Computed values

With r2SCAN, we obtain for ordered Ba0.5Ca0.5As (P-6m2) (remark: doubtful: the gap is so narrow that the bands may be inverted) a CBM effective mass of 0.23 m0.
Calculations on a (100) slab of RaI4 (P-1) (film 17.4 angstroms in thickness) with PBEsol yield an average distance from each atom to its closest neighbor of 3.117 Å, a film thickness measured between the outermost atomic centers of 17.49 Å and a shortest interatomic distance d_min of 2.858 Å.